- cobalt monosilicide in P2₁3, O atoms randomly occupying interstitial sites, 6.2 per 100 lattice sites, begun with parallel moments, atoms at rest, averaged over directions: LDA + Kubo-Greenwood on PBEsol geometries (remark: not checked against measurements; unreliable and perhaps mostly an artifact, as the method gives even the perfect crystal a sizable resistivity; the host has few or slow carriers, so it may be off severalfold) residual resistivity of one spin channel alone (spin parallel to the starting moments) 840 μΩ cm, residual resistivity of one spin channel alone (spin antiparallel to the starting moments) 840 μΩ cm
- amorphous Ni72Al18C10, melt-quenched, begun with parallel moments, atoms at rest: PBEsol + Kubo-Greenwood (remark: this method missed its lab check on glasses; some light atoms bonded to each other; a learned potential made the glass) residual resistivity of one spin channel alone (spin parallel to the starting moments) 190 μΩ cm, residual resistivity of one spin channel alone (spin antiparallel to the starting moments) 190 μΩ cm
- titanium disilicide in Fddd, randomly distributed Cr_Ti substitutional defects, 11.9 per 100 lattice sites, or 36% of the Ti sites, begun with parallel moments, atoms at rest, averaged over directions: PBEsol + Kubo-Greenwood residual resistivity of one spin channel alone (spin parallel to the starting moments) 310 μΩ cm, residual resistivity of one spin channel alone (spin antiparallel to the starting moments) 300 μΩ cm
- Ni-Al compound Ni₅Al₃ in Cmmm, randomly distributed Ni_Al substitutional defects, 6.2 per 100 lattice sites, or 17% of the Al sites, begun with parallel moments, atoms at rest, averaged over directions: r2SCAN + Kubo-Greenwood on PBEsol geometries (remark: the extrapolation to zero broadening is over 20% unsure; this functional tends to overestimate metals' moments) residual resistivity of one spin channel alone (spin parallel to the starting moments) 90 μΩ cm, residual resistivity of one spin channel alone (spin antiparallel to the starting moments) 210 μΩ cm
- titanium monosilicide in Pnma, randomly distributed Ti_Si substitutional defects, 6.2 per 100 lattice sites, or 12% of the Si sites, begun with parallel moments, atoms at rest, averaged over directions: r2SCAN + Kubo-Greenwood on PBEsol geometries (remark: may be somewhat high, as the method gives the perfect crystal a resistivity too; the host has few or slow carriers, so it may be off severalfold; some moments ended antiparallel, which may not be the lowest order; this functional tends to overestimate metals' moments; relaxed without spin) residual resistivity of one spin channel alone (spin parallel to the starting moments) 320 μΩ cm, residual resistivity of one spin channel alone (spin antiparallel to the starting moments) 350 μΩ cm
- aluminium in Fm3̄m, randomly distributed Co_Al substitutional defects, 12.0 per 100 lattice sites, begun with parallel moments, atoms at rest, averaged over directions: PBEsol + Kubo-Greenwood residual resistivity of one spin channel alone (spin parallel to the starting moments) 84 μΩ cm, residual resistivity of one spin channel alone (spin antiparallel to the starting moments) 84 μΩ cm
- trichromium silicide in Pm3̄n, random vacancies on the Cr sublattice, 6.2 per 100 lattice sites, or 8% of the Cr sites, begun with parallel moments, atoms at rest, averaged over directions: r2SCAN + Kubo-Greenwood on PBEsol geometries (remark: from only one cell; some moments ended antiparallel, which may not be the lowest order; this functional tends to overestimate metals' moments) residual resistivity of one spin channel alone (spin parallel to the starting moments) 240 μΩ cm, residual resistivity of one spin channel alone (spin antiparallel to the starting moments) 230 μΩ cm
- nickel monoaluminide in Pm3̄m, randomly distributed Nb_Al substitutional defects, 2.8 per 100 lattice sites, or 6% of the Al sites, begun with parallel moments, atoms at rest, averaged over directions: LDA + Kubo-Greenwood on PBEsol geometries residual resistivity of one spin channel alone (spin parallel to the starting moments) 78 μΩ cm, residual resistivity of one spin channel alone (spin antiparallel to the starting moments) 78 μΩ cm
- dinickel silicide in Pnma, random vacancies on the Si sublattice, 12.0 per 100 lattice sites, or 36% of the Si sites, begun with parallel moments, atoms at rest, averaged over directions: PBEsol + Kubo-Greenwood (remark: the lattice partly rebuilt itself on relaxing; not fully relaxed) residual resistivity of one spin channel alone (spin parallel to the starting moments) 210 μΩ cm, residual resistivity of one spin channel alone (spin antiparallel to the starting moments) 210 μΩ cm
- trinickel aluminide in Pm3̄m, random vacancies on the Al sublattice, 5.8 per 100 lattice sites, or 23% of the Al sites, begun with parallel moments, atoms at rest, averaged over directions: r2SCAN + Kubo-Greenwood on PBEsol geometries (remark: spin-orbit coupling, which is left out, would probably raise it; any ferromagnetism of this host is weak, and may not be real; this functional tends to overestimate metals' moments) residual resistivity of one spin channel alone (spin parallel to the starting moments) 52 μΩ cm, residual resistivity of one spin channel alone (spin antiparallel to the starting moments) 68 μΩ cm
- Os-Al compound Os₂Al₃ in I4/mmm, randomly distributed Os_Al substitutional defects, 6.0 per 100 lattice sites, or 10% of the Al sites, begun with parallel moments, atoms at rest, averaged over directions: r2SCAN + Kubo-Greenwood on PBEsol geometries (remark: over 15% unsure, as the sampled cells differ; some moments ended antiparallel, which may not be the lowest order; this functional tends to overestimate metals' moments) residual resistivity of one spin channel alone (spin antiparallel to the starting moments) 510 μΩ cm